Simulation summary

Al$_{2}$In$_{4}$Sr$_{3}$ (space group C2/m) by GGA-PBEsol => lowest optical-branch frequency at the BZ center (negative for an imaginary mode) 38.96 cm-1
Mg$_{3}$Se$_{4}$Sn (space group I$\bar{4}$2m) by HSE => volume 29.0 Å³/atom
(100) Co$_{3}$Ni surface (space group I4/mmm), 5.2 Å film by GGA-PBEsol => work function Φ 4.89 eV
Cu$_{4}$Ir$_{3}$Pt (space group C2/m), Au substitutional on Cu (next to 6 Cu and 6 Ir), 1 in 16 by HSE => density of states within about 0.4 eV of the Fermi energy 0.756 states/eV per atom
Ni$_{2}$O$_{4}$Si (space group Fd$\bar{3}$m), C substitutional on Si, 1 in 4 by GGA-PBEsol => substitutional energy 6.14 eV
ordered In$_{0.125}$Ga$_{0.875}$As (space group Pm), neutral vacant As site (site 8 of 8), 32-atom cell, from the pure elements by PET-MAD-S 1.6+D3(BJ) (machine-learned potential) => formation enthalpy 3.78 eV
(100) Al$_{2}$WZn surface (space group I$\bar{4}$m2), 3.7 Å film by GGA-PBEsol => work function Φ 4.08 eV
AsCuGeS (space group R3m), Ga substitutional on Ge, 1 in 13 by HSE => density of states within about 0.4 eV of the Fermi energy 0.122 states/eV per atom
Be$_{12}$Ti (space group C2/m) by r²SCAN => density of states within about 0.4 eV of the Fermi energy 0.197 states/eV per atom
AgPd$_{4}$Sn (space group C2/m) by r²SCAN => volume 16.0 Å³/atom
(010) BiLa$_{3}$NP surface (space group P2$_{1}$/m), 8.6 Å film by r²SCAN => electron affinity χ 2.23 eV
Mo2C (space group Pnnm), (110) surface, 10.4 Å film by HISS => work function Φ 3.80 eV; vs experiment: Mo2C (phase not stated): work function = 4.74 eV
(001) Al$_{6}$Fe$_{5}$ surface (space group Immm), 5.9 Å film by PBEsol+SOC => density of states within about 0.2 eV of the Fermi energy 0.740 states/eV per atom, maximum site-projected spin moment 2.074 μ_B, magnitude of the largest atomic orbital magnetic moment 0.079 μ_B
AuBa$_{2}$ (space group P$\bar{3}$m1), Ni substitutional on Au, 1 in 9 by HSE => substitutional energy 1.63 eV
Hf6FeAs2 (space group P-62m) by GGA-PBEsol => calculated bandgap energy 0.00 eV
AuPSr (space group Immm), S substitutional on P, 1 in 8 by r²SCAN => density of states within about 0.4 eV of the Fermi energy 0.124 states/eV per atom